Calculated properties

Nb4Ga2CN in P-3m1 / r²SCAN / interband imaginary permittivity ε″ at 0.5 eV: 40 / interband imaginary permittivity ε″ at 0.75 eV: 30 / interband imaginary permittivity ε″ at 1 eV: 34 / interband imaginary permittivity ε″ at 1.25 eV: 27 / interband imaginary permittivity ε″ at 1.5 eV: 27 / interband imaginary permittivity ε″ at 2 eV: 22
Ni4In3Ga2 in C2/m / r²SCAN / interband imaginary permittivity ε″ at 0.5 eV: 83 / interband imaginary permittivity ε″ at 0.75 eV: 49 / interband imaginary permittivity ε″ at 1 eV: 38 / interband imaginary permittivity ε″ at 1.25 eV: 24 / interband imaginary permittivity ε″ at 1.5 eV: 19 / interband imaginary permittivity ε″ at 2 eV: 16